Calculated properties

## monoclinic HfO2 [P21/c], Nb on Hf's site next to Y on Hf's site, in its lowest form at each charge
HSE06 results
remark: the supercell may bias an open shell's anisotropy; not checked against measurements
lowest principal value of the defect elastic dipole, q = +1, Fermi energy at the valence-band maximum (expansion positive): 3.3 eV
elastic dipole tensor, middle principal component, q = +1, EF at VBM, positive if the defect expands the lattice: 5.1 eV
highest elastic dipole principal value for the defect with charge +1, Fermi level at the top of the valence band (expansion positive): 5.9 eV

## amorphous SiO2 with 4.1 OH per nm², band of the bend of OH bonded to Si (mixed with the antisymmetric Si-O stretch of O bonded to two Si; the higher in wavenumber of 2 such; one mode per cell) at the reacting site before the step O-H* + O-SiH3* → (O)2SiH2* + H2 (earlier: SiH3(NiPr2) binds at O-H and loses NiPr2 as HNiPr2), 1.5 nm² cell
r²SCAN+rVV10 results
remark: one small patch, and a learned potential made the glass
proportion of the band due to the named motion: 69 %

## HfZrO₄ (HZO) [P2₁], Sr_Hf, ordered alloy, chemical potentials referenced to the elemental phases
rev-vdW-DF2 with HSE06 band edges results
remark: not checked against measurements
ΔHf (EF = E_VBM + Eg/2): 3.77 eV
stable charge state q at midgap EF: -2 e

## a-InGaZnO (In:Ga:Zn = 3:1:1), In atom (bonded to 5 O; 2.85 Å from the defect) at interstitial H (charge -1; as a hydroxyl; nearest metals In at 2.6 Å, Zn at 2.8 Å, In at 2.8 Å, In at 2.9 Å and In at 3.0 Å)
LAK on r²SCAN geometries results
remark: such values missed their lab check, which had only other elements; a learned potential made the glass; it may ionize in a larger cell; metals trap two of the electrons, and in HSE06 such forms are almost never as stable as charge +1; includes a lasting rearrangement of the glass
C_Q(¹¹⁵In): -300 MHz

## hydroxylated α-Al₂O₃(0001) surface with 15.3 nm⁻² of bridging OH, reaction O-H* + TiCp(NMe2)3 → O-Ti(C5H5)(NMe2)2* + HNMe2 (first ligand exchange), A_cell = 1.37 nm²
HSE06-D3(BJ)//r²SCAN+rVV10 results
remark: not checked against measurements
pre-reaction adsorption energy (negative = energetically favorable): -1.13 eV
ΔE_rxn (separated reactants → separated products, best site found): -0.66 eV
pre-desorption reaction energy E_rxn (vs. separated reactants): 0.34 eV

## c-boron nitride, Mg_B-Va_B complex, charge -1, spin 1/2, about C1 symmetry, nucleus: B with 4 N at 1.50 to 1.58 Å, 1.53 Å from the atom with the most spin
DD-PBE0 on HSE06 geometries results
remark: the ground state is unsure
isotropic component of the boron-11 hyperfine interaction: -16.1 MHz
b(¹¹B) (A∥ = a + 2b): 2.44 MHz
CQ(¹¹B): -0.65 MHz
net unpaired spin inside the atomic Voronoi polyhedron: -0.006 electrons

## a free-standing (001) film of 6 cation layers cut from polar orthorhombic (Pca21) Hf0.5Zr0.5O2, polar axis c, Hf and Zr in alternate planes, 1×2 cell, with 2 × (OH⁻ added on the positive face and H⁺ added on the negative face), doped with 1 Ta for Hf and 1 N for O per 53 Å² cell, dopants in the outermost cation layer at the polarization's negative face
r²SCAN+rVV10 results
remark: not checked against measurements; sensitive to the arrangement of H; the k-mesh can miss a band edge
ionization energy (IE) of the surface toward which the polarization points: 6.83 eV
ionisation energy at the polarisation's negative face: 6.91 eV
depth of the conduction band minimum below the vacuum level of the positive polar face: 2.64 eV
electron affinity (EA) on the face with negative polarisation charge: 2.72 eV
calculated energy gap (counting any surface states): 4.2 eV

## *TiI₄ + *SiI₃ → *TiI₃ + *SiI₄ on the mixed Si/Ti-terminated Ti₅Si₃(0001) surface
optB88-vdW//rev-vdW-DF2 results
remark: the same calculation in rev-vdW-DF2 missed its lab check; the program warned about an electronic state; the barrier may be far too high, as the path may not begin at the reactant's lowest pose
ETS − EIS, with the reactants adsorbed separately as the initial state: 3.10 eV

## rutile germanium dioxide, F_O-Si_Ge complex, charge +1, C2v symmetry, local vibrational mode: the 2nd highest of 2, in a phonon gap
r2SCAN results
remark: may lie within the host's longitudinal optical band
fractional contribution to the mode's kinetic energy from the 3rd largest contributor of 4 oxygen atoms 1.77 Å from the defect's silicon: 0.06
E_kin(atom)/E_kin(mode) for O at 1.77 Å from the defect Si (rank 4 of 4 such atoms, largest share first): 0.05
fraction of the mode's kinetic energy localized on the defect's F atom: 0.02

## clean (111) surface of palladium, reacted XeF2 (split into Xe (on Pd) and 2 × F (on Pd)), areal coverage of 0.95 per square nanometer
r²SCAN on r²SCAN+rVV10 geometries results
remark: other products may be lower
post-adsorption work function φ: 5.31 eV

## a bilayer of GaSe-type Ga2SeTe (Te-Ga-Ga-Se from the bottom) on ZrSe2 sliding from AbC AccA to AbC BaaB stacking, sites lettered from the bottom, anions in capitals, strained to a common lattice
r²SCAN+rVV10 results
remark: not checked against measurements; rough, as the gap is nearly or fully closed; the shear stress is rough
peak shear stress between the layers when sliding away from AbC AccA stacking: 362 MPa

## monoclinic gallium oxide, Li_Ga-N_O complex, charge +2, spin 1/2, on the Ga site with 4 O at a mean 1.84 Å and the O site with 3 Ga at a mean 1.87 Å, about C1 symmetry, nucleus: Ga with 6 O at 1.91 to 2.17 Å, 3.03 Å from the atom with the most spin
HSE06 results
remark: the isotropic part lacks core polarization
⁶⁹Ga principal hyperfine coupling constant (smallest in magnitude): 30.5 MHz
gallium-69 hyperfine parameter along the principal axis of second-strongest coupling: 31.0 MHz
principal value of A(⁶⁹Ga) with the greatest magnitude: 43.3 MHz

## ZnTe (zinc telluride), Al_Zn, defects of charge +1 at 1 × 10²⁰ cm⁻³, no scattering by free electrons or holes
HSE06 (partly with r²SCAN force constants) + T-matrix and Boltzmann transport results
remark: the same calculation in r2SCAN missed its lab check on dopants that give free carriers
average phonon-defect scattering rate at 0.5 THz due to the mass difference only: 0.0084 ns⁻¹
average phonon-defect scattering rate at 1 THz due to the mass difference only: 0.20 ns⁻¹
average phonon-defect scattering rate at 1.5 THz due to the mass difference only: 2.5 ns⁻¹
average phonon-defect scattering rate at 2 THz due to the mass difference only: 11 ns⁻¹

## a-Si₃N₄ surface model with 4.3 NH₂ sites and 4.3 NH sites per nm², etch step (*N)SiF3 + HF(g) + HF(g) → *NH + HF(g) + SiF4(g) (HF breaking the last Si-N back bond, with a second HF as the proton's relay; once the site has reacted with 2 HF; the site also has a dative bond to *NH2), reactant geometry at Si: r(Si–F) = 1.61, 1.61, 1.63 Å and r(Si–N) = 1.73, 2.15 Å, scissile bond 1.73 Å, A_cell = 1.16 nm²
RPBE//r²SCAN+rVV10 results
remark: r2SCAN+rVV10 missed its lab check on barriers; a barrierless path may exist; a higher saddle may lie on the way; its edge-sharing tetrahedra may be unusually reactive; one patch of a glass that a learned potential made; one site of one small amorphous model; the relay never takes the proton; the saddle covers only part of the step; the surface is metastable, as it has a lower form
barrier height ΔE‡ above the adsorbed pre-reaction complex: 1.54 eV
relative TS energy (separated reactants = 0): 0.75 eV
reverse activation energy relative to the adsorbed products: 1.91 eV

## substitutional Nb at the Ti site 2.8 Å below the Si/Ti-terminated C54-TiSi₂(131) surface, crystal axes a, b, c in order of increasing length
BEEF-vdW on rescaled rev-vdW-DF2 geometries results
remark: the same calculation in rev-vdW-DF2 missed its lab check on pure metals
energy to replace one titanium atom with niobium using the elemental solids as reservoirs: -0.03 eV
segregation energy E_seg with respect to the same type of site at a depth of 4.6 Å (negative if this site is favoured): -0.01 eV

## clean rutile SnO₂(110) slab, ordered monolayer of the thiol C12H23F3S (R-SH → RS* + H*, R = 12,12,12-trifluorododecyl, H* on a surface anion), coverage 4.66 molecules nm⁻², 2 per surface cell
optB88-vdW on rev-vdW-DF2 geometries results
remark: not checked against measurements; sensitive to the slab's thickness
SAM formation energy per molecule vs the unfunctionalized surface and gas-phase precursor (negative if exothermic): -2.57 eV

## a-InGaZnO (In:Ga:Zn = 5:1:6), O atom (bonded to 1 In and 3 Zn; 2.73 Å from the defect) at an O vacancy (charge +2; the missing O was bonded to 4 Zn; nearest metals Zn at 2.5 Å, Zn at 2.6 Å, Zn at 2.6 Å, Zn at 2.9 Å and Zn at 3.0 Å)
HSE06 on r²SCAN geometries results
remark: such values missed their lab check; a learned potential made the glass; the sign means little, as η is near 1
nuclear quadrupole coupling constant C_Q of ¹⁷O: -2.70 MHz

## wurtzite CdSe (P63mc) with an In-for-Cd substitution level of 1.39%, 2.4×10²⁰ per cm³, periodic impurity array (q = 0), undoped r2SCAN+rVV10 latt. params., w/o SOC
LAK on r²SCAN geometries results
remark: the same calculation in HSE06 missed its lab check
calculated band gap change of the undoped host at the same electron concentration in a jellium background: -0.001 eV
increase in the optical gap ΔEg,opt (undoped host, equal electron density in jellium): 0.828 eV
m*_opt (undoped host + jellium, same electron concentration): 0.269 m₀
intraband plasma frequency of the pure host at equal electron doping with a homogeneous neutralizing background: 1.12 eV

## O vacancy with added 2 H near the interface of SiO2 on Si(001) (model 2), z = 1.4 Å into amorphous SiO₂, with z = 0 at interface 1
HISS results
remark: one site in one model; shallow levels aren't counted
charge state of lowest formation energy over the whole Si band gap: 0.00 e

## one Si atom on free-standing graphene with a six-atom hole (one ring), at the transition state for passing through
rev-vdW-DF2 on r²SCAN+rVV10 geometries results
remark: the top is no saddle, but the path's highest minimum; the spin state depends on the k-mesh
net spin magnetisation: 0.00 μB
maximum magnitude of an atomic moment opposed to the main moment, PAW-sphere integrated: 0.52 μB
m_max in the PAW sphere: 0.52 μB

## gas-phase dissociative ionization e⁻ + V(NtBu)H3 → V(NtBu)H2 + H⁺ + 2 e⁻
PBE0-D3(BJ)//ωB97X-D3(BJ) results
remark: not checked against measurements
thermodynamic threshold (T = 0 K): 15.78 eV

## bare CoSi2(111), ending in a Si-Co-Si trilayer, ordered monolayer of the carboxylic acid C9H18O2 (R-COOH → RCOO* + ½ H2, R = octyl), coverage 5.47 molecules nm⁻², 2 per surface cell
BEEF-vdW on rev-vdW-DF2 geometries results
remark: this kind of calculation missed its lab check; such changes were mostly too negative; includes a rearrangement of the surface
work function difference (coated minus uncoated): -3.01 eV

## H adatom on CsCl-type RuSi(110) with a mixed Ru/Si termination and a preadsorbed F coverage of 15.4 nm⁻², slab cell with a surface area of 0.97 nm²
rev-vdW-DF2 results
remark: the surface itself rearranges; the layer rearranges into a lower form than its reference; an adsorbed state may be short-lived; the layer has a lower arrangement that the search missed; the search may have missed a lower arrangement of the layer; may include a further rebuilding of the surface; the layer is metastable
adsorbate net charge from Bader charge analysis: -0.27 e
work function change upon adsorption, ΔΦ: -0.01 eV
harmonic ν_max of the adsorbate: 1841 cm⁻¹

## t-zirconia, Nᵢ
r2SCAN results
remark: this charge state isn't settled
distance between N and its nearest neighbor O in the +5 charge state: 1.38 Å